PBE0-D3(BJ) gives the gas-phase reaction LaCp2H → LaCp2 + H a r(La-H), leaving ligand, reactant geometry of 2.107 Å, a total Wiberg-Mayer bond order to the leaving ligand of 0.85, a compliance-based force constant of the bond that breaks of 92 N/m, a total Bader charge of the departing ligand in the reactant complex of -0.61 e and an electronic bond dissociation energy without fragment relaxation of 285 kJ/mol.